First-principles data

crystal & symmetry & case & functional & remark & result & experimental value \\
\hline
AgZn$_2$AlO$_4$ & I$\bar{4}$2m, No. 121 & - & DD-RSH-CAM with spin-orbit coupling & - & computed difference between the lowest direct and fundamental band gaps (E$_{dir}$ − E$_g$) in DD-RSH-CAM 0.59 eV & - \\
BaWO3 & Pm-3m & - & r²SCAN+rVV10 & - & volume 13 A^3/atom & - \\
CaPt$_3$P(201) & P4/nmm, No. 129 & - & RPBE & - & energy of hydrogen adsorption with the revised Perdew–Burke–Ernzerhof (RPBE) functional -0.47 eV; energy of sulfur adsorption with the revised Perdew–Burke–Ernzerhof (RPBE) functional -1.714 eV; hydrogen adsorption energy minus sulfur adsorption energy calculated with the RPBE functional 1.24 eV & - \\
Fe$_8$Ni & I4/mmm, No. 139 & - & DFT (PBEsol) & - & bulk modulus B$_0$ 180 GPa & - \\
Sc$_7$WMo$_{12}$O$_{48}$ & P1, No. 1 & - & r2SCAN meta-GGA & - & volume 18 A^3/atom & - \\
Mo2N & I41/amd & - & r²SCAN+rVV10 & - & density ρ 9.59 g cm⁻³; energy above the convex hull of competing phases 42 meV atom⁻¹; cohesive energy (E$_{coh}$) 5.97 eV atom⁻¹; density of states at the Fermi energy 0.66 per eV per atom & density 9.3 g/cm³ (β, tetragonal) \\
HgCd2Se2S & Cmc21 & - & a search for surface states (r²SCAN+rVV10) & may differ on a face or cut of like energy & computed surface electronic gap from a semilocal exchange-correlation functional 0.66 eV & - \\
ZrB & Cmcm & (010) surface & r2SCAN meta-GGA & on (010), N next to Zr, H to B and Zr & E$_{FS}$(NH$_3$ dissociation, adjacent fragments, r²SCAN) -2.04 eV & - \\
CdGaON & Pca2$_1$, No. 29 & - & r2SCAN meta-GGA & - & computed energy band gap 0.9 eV & - \\
Ga2GeS & I-42d & - & the study of doping limits (r²SCAN, against HSE06's band edges) & - & E$_{CBM}$ − E$_{pin}$ for n-type doping 0.29 eV; p-type pinning energy relative to the VBM 0.21 eV; max(n-type doping limit below CBM, p-type doping limit above VBM) 0.29 eV & - \\
Sc$_5$Te$_3$(011) & Pnma, No. 62 & - & r2SCAN meta-GGA & - & work function Φ 3.4 eV & - \\
TiCoSi(210) & Pnma, No. 62 & - & r2SCAN meta-GGA & - & work function Φ 4.6 eV & - \\
UBr3F & C2/m & - & r²SCAN+D4 & - & barrier height for layer gliding 3.10 meV/Å²; energy barrier for interlayer sliding at the more resistant gap if two exist 3.10 meV/Å² & - \\
Cd$_{31}$MnSe$_{32}$ & P$\bar{1}$, No. 2 & - & r2SCAN meta-GGA & the magnetic order is undecided & magnetic moment per atom 0.1 Bohr magnetons per atom & - \\
In$_2$SnTe & Cmcm, No. 63 & - & r²SCAN+rVV10 & - & formation energy per atom -0.1 eV atom⁻¹ & - \\
Ir$_6$Zn$_5$Si & Immm, No. 71 & - & r2SCAN meta-GGA & - & formation energy per atom -0.3 eV atom⁻¹ & - \\